Task: estimate the rev-vdW-DF2 with HSE06 band edges result for interstitial H in ceria (CeO2) (space group Fm-3m) (with the pure elements as reservoirs) (remark: not checked against measurements).
Answer: midgap formation energy 0.05 eV and equilibrium charge state for a mid-gap Fermi level 1 e

Task: estimate the r2SCAN+rVV10 with HSE06 band edges result for interstitial F in 1T-HfS2 (space group P-3m1) (with the pure elements as reservoirs) (remark: a lower state may be missing; not checked against measurements).
Answer: midgap formation energy -2.15 eV and equilibrium charge state for a mid-gap Fermi level -1 e

Q: What does r2SCAN+rVV10 with HSE06 band edges give for the Fe interstitial (Fe(i)) in 2H-WSe2 (with the pure elements as reservoirs) (remark: a lower state may be missing; not checked against measurements)?
A: The midgap formation energy is 2.49 eV and the equilibrium charge state for a mid-gap Fermi level is 1 e.

Q: What does rev-vdW-DF2 with HSE06 band edges give for Ba substituting for Si (BaSi) in zinc-blende GeSi (with the pure elements as reservoirs) (remark: not converged with the cell's size; not checked against measurements)?
A: The midgap formation energy is 2.26 eV and the equilibrium charge state for a mid-gap Fermi level is 0.00 e.

Q: What does HSE06 give for Ce substituting for Zr (CeZr) in ZrO2 (space group #137) (with the pure elements as reservoirs) (remark: a hybrid suits this metal reservoir poorly; not checked against measurements)?
A: The midgap formation energy is -0.03 eV, the equilibrium charge state for a mid-gap Fermi level is 0.00 e, the formation energy in the +2 charge state with the Fermi level at the valence band maximum is -2.63 eV, the formation energy in the 0 charge state with the Fermi level at the valence band maximum is -0.03 eV and the formation energy in the -1 charge state with the Fermi level at the valence band maximum is 3.66 eV.

Task: estimate the rev-vdW-DF2 with HSE06 band edges result for O on Se's site in wurtzite CdSe (space group P63mc) (with the pure elements as reservoirs) (remark: not checked against measurements).
Answer: midgap formation energy -0.72 eV and equilibrium charge state for a mid-gap Fermi level 0.00 e

Q: What does rev-vdW-DF2 with HSE06 band edges give for Sn substituting for S (SnS) in 3R-MoS2 (space group #160) (on the 3a site with 3 Mo neighbours at a mean 2.40 Å, with the pure elements as reservoirs) (remark: not converged with the cell's size; not checked against measurements)?
A: The midgap formation energy is 2.81 eV and the equilibrium charge state for a mid-gap Fermi level is -1 e.

Q: What does rev-vdW-DF2 with HSE06 band edges give for Ag substituting for Al (AgAl) in AlN (with the pure elements as reservoirs) (remark: not converged with the cell's size; not checked against measurements)?
A: The midgap formation energy is 7.06 eV and the equilibrium charge state for a mid-gap Fermi level is -2 e.

Q: What does HSE06 give for interstitial As in ferroelectric LiTaO3 (space group R3c) (with the pure elements as reservoirs) (remark: a lower state may be missing; an unsure finite-size correction; not checked against measurements)?
A: The midgap formation energy is 1.32 eV, the equilibrium charge state for a mid-gap Fermi level is 5 e and the formation energy in the +5 charge state with the Fermi level at the valence band maximum is -12.40 eV.

Task: estimate the rev-vdW-DF2 with HSE06 band edges result for F substituting for O (FO) in A-type La2O3 (on the 1a site with 6 La + 6 O neighbours at a mean 2.94 Å, with the pure elements as reservoirs) (remark: a lower state may be missing; not checked against measurements).
Answer: midgap formation energy -1.20 eV and equilibrium charge state for a mid-gap Fermi level 1 e

Q: What does r2SCAN+rVV10 with HSE06 band edges give for the F interstitial (F(i)) in Ge4Se3S (space group #2) (an ordered alloy, with the pure elements as reservoirs) (remark: a lower state may be missing; not checked against measurements)?
A: The midgap formation energy is -2.44 eV and the equilibrium charge state for a mid-gap Fermi level is 1 e.

Q: What does rev-vdW-DF2 with HSE06 band edges give for P substituting for F (PF) in rhombohedral YOF (with the pure elements as reservoirs) (remark: not checked against measurements)?
A: The midgap formation energy is 9.66 eV and the equilibrium charge state for a mid-gap Fermi level is 2 e.

Q: What does rev-vdW-DF2 with HSE06 band edges give for the N interstitial (N(i)) in 3R-InSe (with the pure elements as reservoirs) (remark: a lower state may be missing; not checked against measurements)?
A: The midgap formation energy is 2.28 eV and the equilibrium charge state for a mid-gap Fermi level is -1 e.

Q: What does HSE06 give for the Pd interstitial (Pd(i)) in ZnO (with the pure elements as reservoirs) (remark: a lower state may be missing; a hybrid suits this metal reservoir poorly; not checked against measurements)?
A: The midgap formation energy is 3.60 eV, the equilibrium charge state for a mid-gap Fermi level is 1 e, the formation energy in the +2 charge state with the Fermi level at the valence band maximum is 1.45 eV, the formation energy in the +1 charge state with the Fermi level at the valence band maximum is 2.33 eV and the formation energy in the 0 charge state with the Fermi level at the valence band maximum is 4.07 eV.

Task: estimate the r2SCAN with HSE06 band edges result for the Ru interstitial (Ru(i)) in Cu2O (space group #224) (with the pure elements as reservoirs) (remark: a lower state may be missing; the guest may have taken a host atom's site; not checked against measurements).
Answer: midgap formation energy 3.51 eV and equilibrium charge state for a mid-gap Fermi level 1 e

Task: estimate the r2SCAN with HSE06 band edges result for Er substituting for Si (ErSi) in zinc-blende SiC (with the pure elements as reservoirs) (remark: not converged with the cell's size; the guest's 4f shell is frozen; not checked against measurements).
Answer: midgap formation energy 4.13 eV and equilibrium charge state for a mid-gap Fermi level -1 e

Task: estimate the HSE06 result for Pt substituting for Ge (PtGe) in GeSi3 (space group #115) (an ordered alloy, with the pure elements as reservoirs) (remark: a hybrid suits this metal reservoir poorly; not checked against measurements).
Answer: midgap formation energy 0.21 eV, equilibrium charge state for a mid-gap Fermi level 0.00 e, formation energy in the +1 charge state with the Fermi level at the valence band maximum 0.07 eV, formation energy in the 0 charge state with the Fermi level at the valence band maximum 0.21 eV and formation energy in the -1 charge state with the Fermi level at the valence band maximum 1.05 eV

Task: estimate the HSE06 result for B substituting for Hf (BHf) in HfZrO4 (space group #2) (an ordered alloy, with the pure elements as reservoirs) (remark: a hybrid suits this metal reservoir poorly; not checked against measurements).
Answer: midgap formation energy 5.48 eV, equilibrium charge state for a mid-gap Fermi level -1 e, formation energy in the +3 charge state with the Fermi level at the valence band maximum 4.28 eV and formation energy in the -1 charge state with the Fermi level at the valence band maximum 8.20 eV

Q: What does rev-vdW-DF2 with HSE06 band edges give for Ga on Sn's site in alpha-SnO (space group P4/nmm) (with the pure elements as reservoirs) (remark: an unsure finite-size correction; not checked against measurements)?
A: The midgap formation energy is 0.36 eV and the equilibrium charge state for a mid-gap Fermi level is -1 e.

Task: estimate the r2SCAN with HSE06 band edges result for H on N's site in β-Si3N4 (space group P63/m) (on the 2c site with 3 Si neighbours at a mean 1.73 Å, with the pure elements as reservoirs) (remark: not checked against measurements).
Answer: midgap formation energy 5.48 eV and equilibrium charge state for a mid-gap Fermi level 0.00 e

Q: What does r2SCAN with HSE06 band edges give for interstitial Cu in rutile SnO2 (space group P42/mnm) (with the pure elements as reservoirs) (remark: a lower state may be missing; not checked against measurements)?
A: The midgap formation energy is 0.44 eV and the equilibrium charge state for a mid-gap Fermi level is 2 e.

Q: What does rev-vdW-DF2 with HSE06 band edges give for the Mo interstitial (Mo(i)) in monoclinic HfO2 (space group #14) (with the pure elements as reservoirs) (remark: a lower state may be missing; not checked against measurements)?
A: The midgap formation energy is 4.38 eV and the equilibrium charge state for a mid-gap Fermi level is 2 e.

Q: What does HSE06 give for Cl substituting for F (ClF) in fluorite CaF2 (with the pure elements as reservoirs) (remark: not checked against measurements)?
A: The midgap formation energy is 3.72 eV, the equilibrium charge state for a mid-gap Fermi level is 0.00 e, the formation energy in the +4 charge state with the Fermi level at the valence band maximum is -0.62 eV, the formation energy in the +2 charge state with the Fermi level at the valence band maximum is 0.32 eV and the formation energy in the 0 charge state with the Fermi level at the valence band maximum is 3.72 eV.

Task: estimate the r2SCAN with HSE06 band edges result for Au substituting for Zn (AuZn) in Zn2SnO4 (space group #91) (on the 4c site with 4 O neighbours at a mean 1.99 Å, with the pure elements as reservoirs) (remark: not checked against measurements).
Answer: midgap formation energy 5.13 eV and equilibrium charge state for a mid-gap Fermi level 0.00 e

Task: estimate the HSE06 result for Sn on B's site in cubic BAs (space group F-43m) (with the pure elements as reservoirs) (remark: not checked against measurements).
Answer: midgap formation energy 3.65 eV, equilibrium charge state for a mid-gap Fermi level 1 e and formation energy in the +1 charge state with the Fermi level at the valence band maximum 2.74 eV

Q: What does rev-vdW-DF2 with HSE06 band edges give for F substituting for Te (FTe) in ZnTe (with the pure elements as reservoirs) (remark: not checked against measurements)?
A: The midgap formation energy is -1.15 eV and the equilibrium charge state for a mid-gap Fermi level is -1 e.

Task: estimate the HSE06 result for interstitial Mg in α-As2Te3 (space group C2/m) (with the pure elements as reservoirs) (remark: a lower state may be missing; not checked against measurements).
Answer: midgap formation energy -0.95 eV, equilibrium charge state for a mid-gap Fermi level 2 e and formation energy in the +2 charge state with the Fermi level at the valence band maximum -1.71 eV

Q: What does rev-vdW-DF2 with HSE06 band edges give for As substituting for O (AsO) in α-quartz GeO2 (space group #152) (with the pure elements as reservoirs) (remark: not checked against measurements)?
A: The midgap formation energy is 3.81 eV and the equilibrium charge state for a mid-gap Fermi level is 1 e.

Q: What does r2SCAN with HSE06 band edges give for Cl on Si's site in diamond cubic Si (space group Fd-3m) (with the pure elements as reservoirs) (remark: not checked against measurements)?
A: The midgap formation energy is 2.48 eV and the equilibrium charge state for a mid-gap Fermi level is 1 e.

Q: What does r2SCAN+rVV10 with HSE06 band edges give for F substituting for Se (FSe) in monoclinic As2Se3 (space group #14) (on the 4e site with 2 As neighbours at a mean 2.41 Å, with the pure elements as reservoirs) (remark: not checked against measurements)?
A: The midgap formation energy is -1.72 eV and the equilibrium charge state for a mid-gap Fermi level is 0.00 e.

Q: What does r2SCAN+rVV10 with HSE06 band edges give for the Si interstitial (Si(i)) in InSb (with the pure elements as reservoirs) (remark: an unsure finite-size correction; a lower state may be missing; not checked against measurements)?
A: The midgap formation energy is 2.27 eV and the equilibrium charge state for a mid-gap Fermi level is 2 e.

Q: What does r2SCAN+rVV10 with HSE06 band edges give for K substituting for In (KIn) in InAs (with the pure elements as reservoirs) (remark: not converged with the cell's size; not checked against measurements)?
A: The midgap formation energy is 2.35 eV and the equilibrium charge state for a mid-gap Fermi level is 0.00 e.